{"formula": "Ti2AlN", "sg": "P6_3/mmc, No. 194", "case": "MAX phase, [1-100] shear in the (0001) plane with the other five stress components relaxed", "xc": "r2SCAN meta-GGA", "modulus of rigidity at low strain [GPa]": 139}
{"formula": "Hf", "sg": "P6_3/mmc, No. 194", "case": "fully relaxed (0001)[2-1-10] shear deformation", "xc": "r2SCAN meta-GGA", "modulus of rigidity at low strain [GPa]": 62}